First-principles data

1. C16H14CdN2O6 (#15): r²SCAN+rVV10 44 component of the elastic stiffness tensor in Voigt notation 23.8 GPa, 55 component of the elastic stiffness tensor in Voigt notation 3.8 GPa, 66 component of the elastic stiffness tensor in Voigt notation 4.7 GPa, 15 component of the elastic stiffness tensor in Voigt notation -1.7 GPa, 25 component of the elastic stiffness tensor in Voigt notation 2.2 GPa, 35 component of the elastic stiffness tensor in Voigt notation -0.5 GPa
2. NaErSe2 (#166): r²SCAN shifted to the HSE06 gap n_∞ 2.33, high-frequency dielectric constant 5.43, refractive index at 589 nm 2.47, birefringence in the long-wavelength limit 0.127, birefringence at a wavelength of 589 nm 0.169, V-number 13
3. Dy2CdTe4 (#227): r²SCAN+rVV10 valence-band separation E_v1 − E_v2 0.00 eV
4. Sr10CoFe4Mo5O30 (#1): HSE06 hybrid DFT maximum absolute local magnetic moment on Fe (atomic-sphere integration) 3.57 μB, maximum absolute local magnetic moment on Co (atomic-sphere integration) 2.63 μB
5. Cm2Cu2I (#187): r²SCAN+rVV10 resistivity–mean free path product along the worst axis 540 ×10⁻¹⁶ Ω m²
6. SrMg4Au5 (#123): r2SCAN meta-GGA bulk elastic modulus 79 GPa
7. Y2PdPt3In2 (P3m1): r2SCAN meta-GGA occupation n_5s per In atom 1.2, E_F-referenced center of mass of the occupied In 5s partial DOS -6.21 eV, occupation n_5p per In atom 2.1, E_F-referenced center of mass of the occupied In 5p partial DOS -3.31 eV
8. Mg4Ga2Bi (I-4m2): r2SCAN meta-GGA real relative permittivity (n² − k²) at 633 nm -6.0, imaginary part of the dielectric function at 633 nm 25